Computed values

At the HSE06 on r2SCAN geometries level, an O atom (bonded to 4 Zn at 1.91 to 1.98 Å) in amorphous In-Ga-Zn oxide (In:Ga:Zn = 5:1:6) (defect-free, quenched sample 5) (remark: such values missed their lab check; a learned potential made the glass) shows a nuclear quadrupole coupling constant C_Q of ¹⁷O of 0.50 MHz.
According to r2SCAN, an O atom (bonded to 3 In; 3.59 Å from the defect) at interstitial H (charge -1; as a hydroxyl; nearest metals Ga at 2.3 Å, Ga at 2.5 Å, In at 2.5 Å, In at 3.2 Å and In at 3.2 Å) in amorphous In-Ga-O with In:Ga = 1:1 (remark: such values missed their lab check; a learned potential made the glass; metals trap two of the electrons, and in HSE06 such forms are almost never as stable as charge +1; includes a lasting rearrangement of the glass) has a nuclear quadrupole coupling constant C_Q of ¹⁷O of 5.47 MHz and a η_Q of 0.21.
At the HSE06 on r2SCAN geometries level, an O atom (bonded to 4 In at 2.13 to 2.29 Å) in amorphous In-Zn-O with In:Zn = 2:1 (pristine, quenched model 4) (remark: such values missed their lab check; a learned potential made the glass) shows a nuclear quadrupole coupling constant C_Q of ¹⁷O of -1.45 MHz.
At the HSE06 on r2SCAN geometries level, an O atom (bonded to 2 In and 1 Ga; 2.76 Å from the defect) at an O vacancy holding two H (charge 0; as two H on metals; the missing O was bonded to 3 In and 1 Ga; nearest metals Ga at 1.9 Å, In at 2.3 Å, In at 2.4 Å, In at 2.8 Å and Zn at 3.3 Å) in low-density amorphous structure of InGaZnO4 at 5.53 grams per cubic centimetre (remark: such values missed their lab check; a learned potential made the glass; includes a lasting rearrangement of the glass; the sign means little, as η is near 1) shows a nuclear quadrupole coupling constant C_Q of ¹⁷O of 4.64 MHz.